Calculations on ordered Ta₀.₅Nb₀.₅Ge₂ (C2/m) with PBEsol yield a bulk modulus K of 159 GPa.

Calculations on Pt2CoPdNi12 (Fmm2) with PBEsol yield an E_f of 0.00 eV/atom.

Calculations on Cs₂Pd₃S₄ (Fmmm) with HISS yield a theoretical minimum direct energy gap of 3.042 eV.

With r2SCAN, we obtain for an antimony dopant on a germanium site in Ti₄AlGeC₂ (P-6m2) (substituted fraction x = 1/4) a lattice parameter a of 3.087 Å, a length of lattice vector c of 13.37 Å, a ⟨d⟩ from the doped site to its 12 NNs of 2.945 Å and a ΔV_atom/V_atom of 1.420 %.

Calculations on the CrMn₂Ni(110) surface (P4/mmm) (film 8.2 angstroms in thickness) with PBEsol (remark: doubtful) yield an average nearest-neighbour interatomic distance of 2.414 Å, a slab thickness between the outermost nuclei of 6.316 Å and a smallest interatomic separation of 2.377 Å.

Calculations on a gadolinium dopant on a barium site in cubic BaSnO₃ (Pm-3m) (12.5% Gd-doped) with PBEsol yield a theoretical largest energy gap near the Fermi level of 1.233 eV and a theoretical gap between the highest occupied and lowest unoccupied levels of 0.000 eV. In the lab, undoped BaSnO3 (perovskite, Pm-3m) shows a band gap of 3.1 eV.

Calculations on Cu substituting for Ca (site 2 of 2) in Ca2ScAgTe4 (P2/m) (1 in 8) with r2SCAN yield a lattice parameter a of 7.443 Å, a unit-cell parameter b of 4.330 Å, a length of lattice vector c of 7.609 Å, a ⟨d⟩ from the doped site to its 6 NNs of 2.913 Å and a ΔV_atom/V_atom of -2.379 %.

Calculations on the Th₂NBiO(100) surface (I-4m2) (film 4.1 angstroms in thickness) with r2SCAN yield an ionization potential of 2.52 eV.

With rev-vdW-DF2, we obtain for a silver dopant on a molybdenum site in Ta₃W₂Mo (Cmmm) (25% Ag-doped) a density of states within about 0.4 eV of the Fermi energy of 0.678 states/eV per atom.

With rVV10, we obtain for a freestanding sheet of IrPt₂S₆ (C2/m) (N = 2 layers) a WF of 6.14 eV.

With r2SCAN+rVV10, we obtain for neutral antisite nickel on the zinc sublattice in ordered Mg₀.₅Zn₀.₅Ni₂ (F-43m) (24-atom cell, chemical potentials of the pure elements) an energy of formation of 0.80 eV.

With HISS, we obtain for neutral antisite selenium on the sulfur sublattice in Y₆PSe₃S₂ (C2/m) (supercell of 36 atoms) a density of states within about 0.4 eV of the Fermi energy of 0.314 states/eV per atom.

With HSE06, we obtain for Hf₃PTe₃ (P2₁/m) a density of states within about 0.4 eV of the Fermi energy of 0.290 states/eV per atom.

With r2SCAN, we obtain for Pb4S3Se (Cmmm) a lattice parameter a of 8.522 Å, a unit-cell parameter b of 24.11 Å and a length of lattice vector c of 4.261 Å.

With mBEEF, we obtain for the Hf₃RhPd₂Al₃(10-10) surface (P-62m) (film 6.2 angstroms in thickness) a WF of 3.77 eV.

With HSE06, we obtain for the Hf₂Ni₄ZnGa(10-10) surface (P-3m1) (film 10.5 angstroms in thickness) a theoretical band gap E_g of 0.00 eV.